Calculated properties

BiSb3Se3Te3 [R3m] was studied in PBE+D3(BJ), where its E_f equals -0.23 eV per atom. tetragonal Ta₃Nb₄N₇ [I4/mmm, #139] ((001) biaxial strain, ε∥ = -3%, ε⊥ = 0) was studied in MACE-MPA-0 (machine-learned potential), where its E(ε) − E(0) equals 50.79 meV per atom and its avg. in-plane stress (+ = tension) equals -26.49 GPa. monoclinic MgAl [P2/m, #10] (uniaxially strained by -0.5% along [001]) was studied in SevenNet-0 (machine-learned potential), where its atomic volume equals 19.7 A^3/atom. Within DFT (r2SCAN), tetragonal calcium bromide (CaBr₂) [P4₂/mnm, #136] (at the lattice parameters of CaCl₂) is found to have a computed minimum direct band gap of 4.913 eV.